First-principles data

In3GaN2As2 [Cmm2]
functional: DFT-PBEsol
bulk elastic modulus: 88 GPa

Zr3Ag2PdAl3 [P-62m]
functional: SevenNet-l3i5 (machine-learned potential)
bulk elastic modulus: 116 GPa

YPt2Cu [I4/mmm]
functional: PET-OMAD-S (machine-learned potential)
bulk elastic modulus: 151 GPa

V4N2PAs [P-6m2]
functional: DFT-PBEsol
bulk elastic modulus: 233 GPa

CsKSe [P4/nmm]
functional: DFT-PBEsol
bulk elastic modulus: 16 GPa

W5MoAl2 [P-4m2]
functional: DFT-PBEsol
bulk elastic modulus: 263 GPa

Ti3MoAl4 [C2/m]
functional: PET-OMAD-S (machine-learned potential)
bulk elastic modulus: 127 GPa

In2Ga2AlP5 [I-4m2]
functional: DFT-PBEsol
bulk elastic modulus: 77 GPa

Ba2MgCdAu4Zn2 [C222]
functional: DFT (r2SCAN)
bulk elastic modulus: 57 GPa

In2Ga2As3Sb [Amm2]
functional: hybrid DFT (HSE06)
bulk elastic modulus: 58 GPa

Ti2TaWN4 [I4/mmm]
functional: MACE-MPA-0 (machine-learned potential)
bulk elastic modulus: 295 GPa

Cd6S3Se2Te [C2/m]
functional: PET-MAD-S 1.6 (machine-learned potential)
bulk elastic modulus: 67 GPa

AgRhS2 [R-3m]
functional: DFT-PBEsol
bulk elastic modulus: 104 GPa

ZrAuIn [P-6m2]
functional: PET-OMAD-S (machine-learned potential)
bulk elastic modulus: 119 GPa

Ba6MoWO12 [R-3]
functional: DFT-PBEsol
bulk elastic modulus: 89 GPa

AuNiS2 [R-3m]
functional: DFT-PBEsol
bulk elastic modulus: 108 GPa